HfB2 (P6/mmm), N trapped at a vacancy of Hf, N next to 2 B, including the vacancy's formation, N taken from NH3 with release of H2, removed Hf referred to the pure element by PBEsol on rescaled r²SCAN geometries (remark: not checked against measurements) => dissolution energy neglecting zero-point vibrations 8.67 eV, solution energy including r2SCAN zero-point energy 8.25 eV
the transition state for diffusion of H into the Mo/Si-terminated tetragonal MoSi2(110) surface, the most weakly bound atom of an adsorbed layer of 9.3 H atoms/nm² (5 per cell), with the others left on the surface, between its most stable site on the surface and that up to 2.15 Å deep by rev-vdW-DF2 => largest shift in a host atom's position caused by all hydrogen atoms in the cell 0.53 Å, substrate distortion energy E_dist per cell from all hydrogen atoms combined 0.64 eV
gaseous Ru(cod)(CO), name: carbonyl(1,5-cyclooctadiene)ruthenium by G0W0@ωB97X-D3(BJ)//ωB97X-D3(BJ) (remark: not checked against measurements) => binding energy of occupied level 19, counted from the highest, with levels of like energy grouped 18.0 eV, binding energy of occupied level 20, counted from the highest, with levels of like energy grouped 18.0 eV, binding energy of occupied level 21, counted from the highest, with levels of like energy grouped 19.4 eV, binding energy of occupied level 22, counted from the highest, with levels of like energy grouped 21.3 eV, binding energy of occupied level 23, counted from the highest, with levels of like energy grouped 21.9 eV, binding energy of occupied level 24, counted from the highest, with levels of like energy grouped 24.1 eV
CH2* → CH* + H* on Rh(100) by rev-vdW-DF2 (remark: not checked against measurements) => surface reaction energy ΔE, each adsorbate in its own cell -0.77 eV
P substituting for Ni at the coincidence interface of NiAl(110) with N-terminated wurtzite AlN(000-1), most stable site, one solute atom per 0.93 nm², matched at 8:11 surface cells, rotated by 12.4°, AlN strained by 3.7% and -2.7% by r2SCAN (remark: an idealized interface, with no sites tried inside the AlN) => r_min(P–Ni) measured from the solute 2.15 Å, r_min(P–Al) measured from the solute 2.45 Å, Bader charge of the P solute -0.77 e, Voronoi atomic volume of segregated P 13.9 Å^3
reaction Ru(C6H6)(chd)* → Ru(cyclo[CH2CHCHCHCHCH])(C6H6)* + H* on Al-terminated RuAl(100) precovered with 1.2 chd per nm², 1.61 nm² cell, chd: 1,3-cyclohexadiene by harmonic transition-state theory on RPBE//rev-vdW-DF2 (remark: may be too fast, as any rise to the separated fragments isn't counted) => log₁₀ of the reaction probability per gas-surface collision at 300 °C, without blocking by the layer -20.8
oxygen vacancy near the a-La2O3/a-HfO2 interface, 2.3 Å into the amorphous La2O3 from interface 1, at a site bonded to 4 La by r2SCAN (remark: one site in one model; shallow levels aren't counted; includes a wider rearrangement of the stack; a lower structure may be missing) => equilibrium trap charge state with EF at Ev of a-La2O3 2 e, stable charge state with the Fermi level at the conduction band minimum of a-La2O3 -1 e
interstitial H near the interfaces of ZrO2 on an interfacial SiO2 layer on Si(001), 2.1 Å into the amorphous SiO2 from interface 2, the first interface of SiO2 with ZrO2, bonded to 1 O at charge +1, bonded to 1 Zr at charge -1 by r2SCAN (remark: one site in one model; the same calculation in HSE06 missed its lab check) => thermodynamic charge-state transition energy (+1/-1) from the top of the silicon valence band 0.19 eV